At the transition-state theory on r2SCAN+rVV10 level, the reaction TiCl4 → TiCl3* + Cl* at a full inhibitor layer of bis(dimethylamino)dimethylsilane (bound by SiMe2(NMe2)2 → SiC6H17N2* + ½ H2; 1.9 per nm²) on clean Ru(0001) (1.57 nm² cell, gas at 10 Pa) (remark: not checked against measurements; from a constrained structure, not a true saddle; the adsorbed precursor is ionized, so this holds only at about one per cell; the inhibitors move aside, over an unknown barrier; the rate leaves out the wait in a deeper state, so may be far too fast; the top may be a constrained point on the way into the layer; with estimated vibrations) shows a log10 of the prefactor of the reaction from the adsorbed state in s⁻¹ (250 °C) of 13.0 and a log10 of the rate constant of the reaction from the adsorbed state in s⁻¹ (250 °C) of 12.4.